According to HSE06, Ni6VSi (space group No. 123) has a density of electronic states g(E) within roughly 0.4 eV on either side of the Fermi level of 0.505 states/eV per atom.

At the r2SCAN level, a Mo_Au center in fluorite-type In2Au (site fraction 1/8) shows a density of electronic states g(E) within roughly 0.4 eV on either side of the Fermi level of 0.381 states/eV per atom.

According to HSE06, Mo5Ta3 (space group No. 229) has a density of electronic states g(E) within roughly 0.4 eV on either side of the Fermi level of 0.466 states/eV per atom.

At the HISS level, Sc substituting for Ti in Ti4As3 (space group I-43d) (1 in 16) shows a density of electronic states g(E) within roughly 0.4 eV on either side of the Fermi level of 0.505 states/eV per atom.